- As1 La2 N2 Ni4 P1 (space group Amm2, no. 38): HSE06 hybrid DFT energy of formation -0.80 eV per atom
- ordered TiAgIn$_{0.5}$Ga$_{0.5}$ (space group P$\bar{6}$m2, no. 187): HSE06 hybrid DFT (remark: doubtful: it includes the strain energy of another functional's geometry) energy of formation -0.07 eV per atom
- Ag1 In2 Li1 Se4 (space group I$\bar{4}$, no. 82): MS2 (remark: doubtful: it includes the strain energy of another functional's geometry) energy of formation -0.65 eV per atom
- Na2 Pt1 S2 (space group Immm, no. 71): DFT (PBEsol) energy of formation -0.87 eV per atom